[r2SCAN] CsSc10Te12 (space group No. 11): net spin moment = 0.0 μB per atom
[r2SCAN] Pt3Sn (space group No. 194): net spin moment = 0.0 μB per atom
[r2SCAN+rVV10] Mg4CdS5 (space group No. 82): net spin moment = 0.0 μB per atom
[r2SCAN] Pb19SnO20 (space group No. 75): net spin moment = 0.0 μB per atom
[r2SCAN] ZrCu2P2 (space group No. 139): net spin moment = 0.0 μB per atom
[r2SCAN] La2Co2Si2I (space group No. 139): net spin moment = 0.0 μB per atom
[r2SCAN+rVV10] Ra4GeTe2 (space group No. 122): net spin moment = 0.0 μB per atom
[r2SCAN] Ba2ZrNbO6 (space group P-6m2): net spin moment = 0.0 μB per atom